Calculated properties

According to GGA-PBEsol, the CsCl-type IrAl(110) / Ta-terminated rock-salt TaN(111) (7 atomic planes) / CsCl-type IrAl(110) junction (bottom-to-top order, 8:12:8 commensurate interface supercell (surface cells per layer), max. strain 3.2%, layer-to-layer twist of close-packed rows 7°, then 7°) (remark: the same calculation in r2SCAN missed its lab check; an idealized interface; a layer is distorted or partly rebuilt) has a work of adhesion (between the TaN and the upper IrAl) of 4.65 J/m².

According to r2SCAN+rVV10, the etch step *AsH + HBr(g) → Br (on 2 Ga) + *AsH-H (HBr splitting its H-Br bond) on GaAs(100)-(2×2), ending in As dimers with one H each (1.28 nm² supercell) has a length of the new As-H bond in the product of 1.52 Å.

At the HSE level, SrSn3 [R-3m] (DFT-r2SCAN optimised crystal structure) shows a product ρλ of resistivity and mean free path (constant mean free path, along a) of 28.7 ×10⁻¹⁶ Ω m², a product ρλ of resistivity and mean free path (constant mean free path, along c) of 25.8 ×10⁻¹⁶ Ω m² and a product ρλ of resistivity and mean free path (constant mean free path, from the conductivity's mean over directions) of 27.7 ×10⁻¹⁶ Ω m².

According to PBEsol on r2SCAN+rVV10 geometries, Ta in place of Hf paired with N in place of O at the 180° domain wall on (010) in polar orthorhombic (Pca21) HfO2 (Pbca-like DW, reversed tetragonal mode, in-register polar layers, q = 0, pair at nonpolar parent positions (0, 0, 0) and (0.25, -0.25, 0.25), O site (CN = 3), A_DW = 53 Å² per pair, DW motion via the through-cation-plane O path) (remark: not checked against measurements) has a barrier for the wall to step through the defect (easier direction) of 0.821 eV, a barrier for the wall to step through the defect (harder direction) of 0.919 eV, a highest overall climb for the wall to pass the defect (easier direction) of 0.888 eV, a highest overall climb for the wall to pass the defect (harder direction) of 0.919 eV and a barrier for the same area of wall without the defect of 0.806 eV.

At the GGA-PBEsol level, a single Rh adatom on a pseudomorphic Rh monolayer on Ru(0001) (remark: the same calculation in r2SCAN+rVV10 missed its lab check on metal adatoms; the added element's arrangement is assumed) shows an adsorption energy from the free atom (negative if bound) of -4.969 eV.

According to optB88-vdW//rev-vdW-DF2, an adlayer of N(CH3)3 on Rh(111) (1.01 nm² cell) has a mean adsorption energy per adsorbate (negative if bound) (1.0 per nm²) of -1.40 eV, a mean adsorption energy per adsorbate (negative if bound) (2.0 per nm²) of -1.22 eV and a mean adsorption energy per adsorbate (negative if bound) (3.0 per nm²) of -1.06 eV.

According to HSE, migration of the tungsten interstitial in Si-I (path: the lowest for long-range travel, charge 0) (remark: a change of spin could lower the barrier) has a migration barrier of 2.26 eV.

According to r2SCAN on r2SCAN+rVV10 geometries, Sc in place of Al at the 180° domain wall on (21-30) in wurtzite AlN (an IDB* with a kink every 2½ cells, whose step moves those kinks, at -2% biaxial strain across the polar axis, charge 0, one defect per 81 Å² of wall) (remark: not checked against measurements) has a barrier for the wall to step through the defect (easier direction) of 1.081 eV, a barrier for the wall to step through the defect (harder direction) of 1.096 eV, a highest overall climb for the wall to pass the defect (easier direction) of 1.361 eV, a highest overall climb for the wall to pass the defect (harder direction) of 1.380 eV and a barrier for the same area of wall without the defect of 1.248 eV.

According to ωB97X-D3(BJ), gaseous SiMeCl⁻ (doublet, anion of: chloro(methyl)silicon) has a Hirshfeld charge on the Si atom of -0.34 e, a Hirshfeld charge on the methyl ligand of -0.29 e, a Hirshfeld charge on the Cl atom of -0.37 e, a Hirshfeld spin population on the Si atom of 0.83, a Hirshfeld spin population on the methyl ligand of 0.10 and a Hirshfeld spin population on the Cl atom of 0.07.

According to harmonic transition-state theory on r2SCAN+rVV10//rev-vdW-DF2, SiF2N(CH3)2* ⟶ SiFN(CH3)2* + F* at the Si-terminated (011) facet of IrSi (lattice constants b < a < c) (remark: the same calculation in rev-vdW-DF2 missed its lab check on barriers) has a log10 of the forward rate constant in s⁻¹ (200 °C) of 5.3, a log10 of the forward rate constant in s⁻¹ (300 °C) of 6.6, a log10 of the forward rate constant in s⁻¹ (400 °C) of 7.5 and a log10 of the backward rate constant in s⁻¹ (300 °C, per site at unit coverages) of 4.6.

At the r²SCAN level, polar orthorhombic (Pca21) ZrO2 with Al on 6.25% of the cation sites, compensating vacancies on 1.56% of the O sites and uncompensated vacancies on 3.12% of the O sites (stress-free, one quasi-random Zr30Al2O61 cell, uniform polarization reversal with oxygen crossing the cation planes, through Pbcm) (remark: not checked against measurements) shows a switching barrier of 150.9 meV per formula unit, an energy of the reversed state relative to the start, with the dopants left in place of 55.0 meV per formula unit and a spontaneous polarization (half the charge switched along c) of 72.3 μC/cm².

At the optB88-vdW//rev-vdW-DF2 level, MoOBr adsorbed on the silicon-terminated (112) face of tetragonal MoSi2 already covered with 12.1 oxygen atoms per square nanometer (supercell area of 1.24 nm²) (remark: the same calculation in rev-vdW-DF2 missed its lab check on clean surfaces; the surface itself rearranges; the layer rearranges into a higher form than its reference, and a lower one may exist; the layer has a lower arrangement that the search missed; may include a further rebuilding of the surface) shows an adsorption energy (negative if bound) of -3.75 eV and a change in adsorption energy from the clean surface (positive if weaker) of 1.92 eV.

At the r²SCAN level, Si at the Σ3 (112)[1-10] symmetric tilt grain boundary in fcc Cu (substituting for Cu, 6.39 solute atoms per nm²) shows a shortest Si-Cu distance of 2.38 Å, a shortest Si-Si distance of 2.53 Å, a Bader charge of the Si solute of 0.13 e and an expansion normal to the boundary, relative to the clean one of 0.10 Å.

At the r²SCAN level, a Zn atom (bonded to 4 O; 3.18 Å from the defect) at interstitial H (charge -1; as a hydroxyl; nearest metals Ga at 2.5 Å, Ga at 2.6 Å, Ga at 2.9 Å, Ga at 3.0 Å and Zn at 3.2 Å) in amorphous indium gallium zinc oxide with an atomic ratio of In:Ga:Zn = 1:2:1 (remark: not checked against measurements; a learned potential made the glass; metals trap two of the electrons, and in HSE06 such forms are almost never as stable as charge +1; without the cell's charged background, about 0.2 eV higher per unit of positive charge; with the core hole its sign may differ) shows an initial-state Zn 1s binding-energy shift (relative to its element's mean in the defect-free film) of 0.04 eV and an initial-state Zn 1s binding-energy shift (relative to the same atom without the defect) of -0.01 eV.

At the LAK on r2SCAN geometries level, R3m-structured InGaZnO4 with 7.7×10²⁰ Zr atoms per cubic centimeter in place of 6.25% of its Ga atoms (Ga and Zn ordered into separate layers, periodic impurities in the neutral charge state, lattice vectors from r2SCAN before doping, SOC off) (remark: the same calculation in HSE06 missed its lab check) shows a calculated change in the band gap on doping (between the host-like band edges) of 0.069 eV.

According to r²SCAN, an O atom (bonded to 1 In, 1 Ga and 2 Zn; 3.45 Å from the defect) at interstitial H (charge -1; as a hydroxyl; nearest metals Zn at 2.4 Å, Zn at 2.5 Å, In at 2.7 Å, Zn at 2.9 Å and Zn at 3.3 Å) in amorphous indium gallium zinc oxide with an atomic ratio of In:Ga:Zn = 5:1:6 (remark: such values missed their lab check; a learned potential made the glass; it may ionize in a larger cell; metals trap two of the electrons, and in HSE06 such forms are almost never as stable as charge +1; the sign means little, as η is near 1) has a quadrupole coupling C_Q of ¹⁷O of -1.70 MHz and a field-gradient asymmetry η of 0.94.

According to r²SCAN, an In atom (neighbours O at 2.04, 2.12, 2.16, 2.21 and 2.23 Å; nearest metal Ga at 2.97 Å; 4.86 Å from the defect) at an O vacancy (charge +1; the missing O was bonded to 2 In and 1 Ga; nearest metals Ga at 1.7 Å, In at 1.9 Å, In at 2.7 Å, Ga at 3.1 Å and Ga at 3.2 Å) in amorphous In-Ga mixed oxide with a molar In-to-Ga ratio of 1:1 (remark: a learned potential made the glass; this form is never the stable one in HSE06) has a net s spin on the atom (in its PAW sphere) of 0.002 electrons, a net p spin on the atom (in its PAW sphere) of 0.002 electrons and a net d spin on the atom (in its PAW sphere) of 0.001 electrons.

At the r²SCAN level, interstitial H near the interfaces of the HfO2/SiO2/Si(110) structure (1.7 Å into the amorphous HfO2 from interface 3, the second interface of SiO2 with HfO2, bonded to 1 O at charge +1, bonded to 2 Hf at charge -1, Fermi level at the VBM of Si, against H2 molecules) (remark: one site in one model; not checked against measurements) shows a formation energy (charge +1) of -0.80 eV, a formation energy (charge 0) of 2.30 eV and a formation energy (charge -1) of 1.43 eV.

At the r2SCAN-D4//PBE0-D3(BJ) level, the gas-phase reaction WCl5(C2H4) → WCl5 + C2H4 (remark: this method missed its lab check; spin-orbit coupling is treated only roughly) shows a bond dissociation enthalpy at 298 K of 32.4 kJ/mol.

At the B2GP-PLYP-D3(BJ)//ωB97X-D3(BJ) level, gaseous RhMeCl2 (name: dichloro(methyl)rhodium) (remark: a ground state's spin is unsure) shows an electronic energy of the singlet relative to the triplet of -0.07 eV.

According to RPBE, a Si dangling-bond defect (nearest neighbors: two O, one Si) near the Si0.75Ge0.25(110)/SiO2 interface with the Si0.75Ge0.25 epitaxially strained to Si (1.4 Å into the amorphous SiO2 from interface 1, total charge 0, reaction: Si• + H2O → Si-OH + H) (remark: one path at one site in one model; the released atom ends up bonded, not free; an end point may not be fully relaxed; more than one step, with one saddle converged; not checked against measurements) has a reverse barrier of 0.99 eV.

According to HISS, F occupying the oxygen site in underdense a-InGaZnO4 (ρ = 5.24 g cm⁻³) (remark: a learned potential made the glass; not checked against measurements; some of its traps are shallow in r2SCAN, and may ionise in a larger cell) has a standard deviation over sites of the transition level (+1/-1) of 0.20 eV.

At the DD-r2SCAN level, Bi on Al's site in alpha-Al2O3 [R-3c] (in its lowest form at each charge) (remark: not checked against measurements) shows a relaxation volume (charge +2, Fermi level at the valence band top) of 12.9 Å³, a relaxation volume (charge +2, Fermi level at the conduction band bottom) of 29.0 Å³, a slope of the formation energy with tensile biaxial strain in the (001) plane (charge +2, Fermi level at the valence band top) of -203 meV/% and a slope of the formation energy with tensile strain under uniaxial stress along [100] (charge +2, Fermi level at the valence band top) of -72 meV/%.

At the LDA on r2SCAN+rVV10 geometries level, a freestanding (001)-oriented ZrO2 thin film 2 cation layers thick, cut from the ferroelectric orthorhombic Pca2_1 phase (polar along c, each face carrying 2 H2O per 27 Å² cell, with 1 H⁺ fewer on the positive face and 1 more on the negative face) (remark: not checked against measurements; sensitive to the arrangement of H) shows a vacuum level at the polarization's positive face minus that at its negative face of 0.35 eV.

At the transition-state theory on HSE06-D3(BJ)//r2SCAN+rVV10 level, the reaction O-H* + SiH3Cl → O-SiH3* + HCl on amorphous SiO2 with 4.1 OH per 100 Å² of surface (1.45 nm² periodic slab, gas held at 10 Pa) (remark: r2SCAN+rVV10 missed its lab check on sticking probabilities; one patch of a glass that a learned potential made; the adsorbed and transition states count from slightly different forms of the surface; the reference surface relaxed to a lower form; the slab has a lower form) shows a Arrhenius activation energy of the reaction from the adsorbed state (250 °C) of 1.09 eV and a log10 of the rate constant of the reaction from the adsorbed state in s⁻¹ (250 °C) of 0.8.

According to ωB97M-V//ωB97X-D3(BJ), the gas-phase dissociative electron attachment e⁻ + W(NMe2) → W + NMe2⁻ (remark: not checked against measurements; includes a large, rough spin-orbit shift; a ground state's spin is unsure) has a thermochemical threshold energy at 0 K of 3.13 eV.

At the r²SCAN level, the 180° domain wall on (100) in tetragonal PbTiO3 (at +2% biaxial strain across the polar axis) (remark: the same calculation in r2SCAN+rVV10 missed its lab check) shows a wall width 2ξ of a tanh profile of 2.4 Å.

According to transition-state theory on r2SCAN+rVV10, the reaction Ge2H6(g) → Ge2H5* + H* (dissociative adsorption) at the two atoms of one dimer (bare Ge and bare Ge) on clean Si(001)-2×1 (2.36 nm² cell) (remark: this method missed its lab check on barriers; a barrierless path may exist) has a log10 of the rate of crossing the barrier in s⁻¹ (from the gas at 1 Torr, per free site, 400 °C) of 2.1, a log10 of the rate of crossing the barrier in s⁻¹ (from the gas at 1 Torr, per free site, 600 °C) of 1.9, a log10 of the rate of crossing the barrier in s⁻¹ (from the gas at 1 Torr, per free site, 800 °C) of 1.9, a log10 of the rate of crossing the barrier in s⁻¹ (from the gas at 1 Torr, per free site, 1000 °C) of 1.9, a log10 of the rate constant of crossing the barrier in s⁻¹ (from the adsorbed state, 400 °C) of 8.1 and a log10 of the rate constant of crossing the barrier in s⁻¹ (from the adsorbed state, 600 °C) of 9.0.

At the r²SCAN level, the nearest metal to an H on metal at interstitial H (charge -1) in amorphous In-Zn mixed oxide with a molar In-to-Zn ratio of 2:1 (remark: such values missed their lab check, which had only other elements; a learned potential made the glass; some sites aren't minima in HSE06; most sites probably have a lower form) shows a size of the quadrupole coupling C_Q of ¹¹⁵In (mean over 4 sites where that is In) of 280 MHz, a size of the quadrupole coupling C_Q of ¹¹⁵In (lowest of 4 sites where that is In) of 225 MHz, a size of the quadrupole coupling C_Q of ¹¹⁵In (highest of 4 sites where that is In) of 374 MHz and a scatter (1σ) of the size of the quadrupole coupling C_Q of ¹¹⁵In (over 4 sites where that is In) of 66 MHz.

At the r²SCAN level, Ta_Al in wurtzite AlN (in the q = +2 charge state) (remark: such values missed their lab check, which had only other elements) shows an initial-state Al 2p binding-energy shift from the perfect crystal (mean over 3 atoms 3.1 Å from the defect's centre) of 1.15 eV, an initial-state Al 2p binding-energy shift from the perfect crystal (mean over 5 atoms 3.2 Å from the defect's centre, the lower in value of 2 sorts there) of 1.10 eV and an initial-state Al 2p binding-energy shift from the perfect crystal (mean over 2 atoms 3.2 Å from the defect's centre, the higher in value of 2 sorts there) of 1.15 eV.

According to r²SCAN, the Σ9 (114)[1-10] symmetric tilt grain boundary in diamond-cubic C (remark: from thin grains and few k-points, so it can be tenths of an eV off; a lower structure may exist; the cell has a built-in field) has a calculated band gap of 4.41 eV.

According to rev-vdW-DF2, the reaction chd* → cyclo[CH2CHCHCHCHCH]* + H* on Al-terminated RuAl(100) (chd: 1,3-cyclohexadiene) (remark: not checked against measurements) has a reaction energy (each species adsorbed separately) of 0.14 eV.